Computed values

MoAlGe [P3212] by r²SCAN (remark: metallic, and in good metals electrons carry most of the heat) -> bulk over shear modulus 1.45, longitudinal sound speed 6.82 km/s, transverse sound speed 4.09 km/s, mean sound speed 4.53 km/s, Debye temperature 547 K, minimum lattice thermal conductivity 1.4 W/(m K)
MgCo2P2 [I4/mmm] by r²SCAN (remark: metallic, and in good metals electrons carry most of the heat) -> bulk over shear modulus 2.00, longitudinal sound speed 6.94 km/s, transverse sound speed 3.80 km/s, mean sound speed 4.24 km/s, Debye temperature 541 K, minimum lattice thermal conductivity 1.5 W/(m K)
Cu3(TeO3)Cl3 [P-1] by r²SCAN -> bulk over shear modulus 2.12, longitudinal sound speed 3.63 km/s, transverse sound speed 1.95 km/s, mean sound speed 2.18 km/s, Debye temperature 249 K, minimum lattice thermal conductivity 0.62 W/(m K)
Ti2NiPtGa2 [P-6m2] by r²SCAN (remark: metallic, and in good metals electrons carry most of the heat) -> bulk over shear modulus 2.51, longitudinal sound speed 5.17 km/s, transverse sound speed 2.64 km/s, mean sound speed 2.95 km/s, Debye temperature 360 K, minimum lattice thermal conductivity 0.97 W/(m K)
Zr3TiAs4 [P3m1] by r²SCAN (remark: metallic, and in good metals electrons carry most of the heat) -> bulk over shear modulus 1.74, longitudinal sound speed 5.82 km/s, transverse sound speed 3.32 km/s, mean sound speed 3.69 km/s, Debye temperature 407 K, minimum lattice thermal conductivity 0.95 W/(m K)
ZnIn3AsTe4 [P1] by r2SCAN+rVV10 -> bulk over shear modulus 1.81, longitudinal sound speed 3.26 km/s, transverse sound speed 1.84 km/s, mean sound speed 2.05 km/s, Debye temperature 192 K, minimum lattice thermal conductivity 0.38 W/(m K)
NbMoSe4 [P-6m2] by r2SCAN+rVV10 -> bulk over shear modulus 1.68, longitudinal sound speed 3.66 km/s, transverse sound speed 2.11 km/s, mean sound speed 2.34 km/s, Debye temperature 250 K, minimum lattice thermal conductivity 0.57 W/(m K)
Sr4CoNbO8 [Cmmm] by r2SCAN+U -> bulk over shear modulus 1.69, longitudinal sound speed 6.71 km/s, transverse sound speed 3.86 km/s, mean sound speed 4.28 km/s, Debye temperature 537 K, minimum lattice thermal conductivity 1.4 W/(m K)
NbWCrMn [F-43m] by r²SCAN (remark: metallic, and in good metals electrons carry most of the heat) -> bulk over shear modulus 2.18, longitudinal sound speed 6.09 km/s, transverse sound speed 3.25 km/s, mean sound speed 3.63 km/s, Debye temperature 450 K, minimum lattice thermal conductivity 1.2 W/(m K)
Mg2B2O5 [P21/c] by r²SCAN -> bulk over shear modulus 1.93, longitudinal sound speed 8.68 km/s, transverse sound speed 4.81 km/s, mean sound speed 5.35 km/s, Debye temperature 752 K, minimum lattice thermal conductivity 2.3 W/(m K)
Ta4MoRh [P4/mmm] by r²SCAN (remark: metallic, and in good metals electrons carry most of the heat) -> bulk over shear modulus 3.02, longitudinal sound speed 4.73 km/s, transverse sound speed 2.27 km/s, mean sound speed 2.55 km/s, Debye temperature 296 K, minimum lattice thermal conductivity 0.78 W/(m K)
NaCu(IO3)3 [P-1] by r²SCAN -> bulk over shear modulus 1.90, longitudinal sound speed 3.23 km/s, transverse sound speed 1.80 km/s, mean sound speed 2.00 km/s, Debye temperature 242 K, minimum lattice thermal conductivity 0.63 W/(m K)
BiIn2GaS6 [P21/m] by r2SCAN+rVV10 -> bulk over shear modulus 1.72, longitudinal sound speed 3.87 km/s, transverse sound speed 2.22 km/s, mean sound speed 2.46 km/s, Debye temperature 257 K, minimum lattice thermal conductivity 0.57 W/(m K)
Ba3P2S8 [P-3m1] by r2SCAN+rVV10 -> bulk over shear modulus 1.81, longitudinal sound speed 4.33 km/s, transverse sound speed 2.44 km/s, mean sound speed 2.72 km/s, Debye temperature 276 K, minimum lattice thermal conductivity 0.59 W/(m K)
Co2Pd2O7 [Fd-3m] by r2SCAN+U (remark: metallic, and in good metals electrons carry most of the heat) -> bulk over shear modulus 2.21, longitudinal sound speed 6.61 km/s, transverse sound speed 3.51 km/s, mean sound speed 3.92 km/s, Debye temperature 540 K, minimum lattice thermal conductivity 1.6 W/(m K)
Ni3PtN [Pm-3m] by r²SCAN (remark: metallic, and in good metals electrons carry most of the heat) -> bulk over shear modulus 2.92, longitudinal sound speed 5.39 km/s, transverse sound speed 2.61 km/s, mean sound speed 2.94 km/s, Debye temperature 396 K, minimum lattice thermal conductivity 1.2 W/(m K)
TaPd4Cu3 [I4/mmm] by r²SCAN (remark: metallic, and in good metals electrons carry most of the heat) -> bulk over shear modulus 2.78, longitudinal sound speed 4.79 km/s, transverse sound speed 2.36 km/s, mean sound speed 2.65 km/s, Debye temperature 328 K, minimum lattice thermal conductivity 0.91 W/(m K)
Ti4CrSb2 [I4/mcm] by r²SCAN (remark: metallic, and in good metals electrons carry most of the heat) -> bulk over shear modulus 1.40, longitudinal sound speed 5.00 km/s, transverse sound speed 3.03 km/s, mean sound speed 3.35 km/s, Debye temperature 372 K, minimum lattice thermal conductivity 0.86 W/(m K)
ordered TiFe2Ge0.25Si0.75 [R-3m] by r²SCAN -> bulk over shear modulus 1.49, longitudinal sound speed 8.02 km/s, transverse sound speed 4.77 km/s, mean sound speed 5.29 km/s, Debye temperature 700 K, minimum lattice thermal conductivity 1.9 W/(m K)
BaB12H12 [P31c] by r²SCAN -> bulk over shear modulus 2.03, longitudinal sound speed 4.22 km/s, transverse sound speed 2.30 km/s, mean sound speed 2.57 km/s, Debye temperature 345 K, minimum lattice thermal conductivity 1.0 W/(m K)
SrLa4Ag5 [P4/mmm] by r²SCAN (remark: metallic, and in good metals electrons carry most of the heat) -> bulk over shear modulus 2.64, longitudinal sound speed 3.24 km/s, transverse sound speed 1.63 km/s, mean sound speed 1.83 km/s, Debye temperature 179 K, minimum lattice thermal conductivity 0.39 W/(m K)
Ba2SrBiO6 [P21/c] by r²SCAN -> bulk over shear modulus 2.51, longitudinal sound speed 4.66 km/s, transverse sound speed 2.38 km/s, mean sound speed 2.66 km/s, Debye temperature 306 K, minimum lattice thermal conductivity 0.78 W/(m K)
AlTaS4 [P2/m] by r2SCAN+rVV10 -> bulk over shear modulus 1.87, longitudinal sound speed 3.87 km/s, transverse sound speed 2.16 km/s, mean sound speed 2.41 km/s, Debye temperature 262 K, minimum lattice thermal conductivity 0.61 W/(m K)
Sc6RuRh [I4/mmm] by r²SCAN (remark: metallic, and in good metals electrons carry most of the heat) -> bulk over shear modulus 1.98, longitudinal sound speed 5.30 km/s, transverse sound speed 2.91 km/s, mean sound speed 3.25 km/s, Debye temperature 351 K, minimum lattice thermal conductivity 0.82 W/(m K)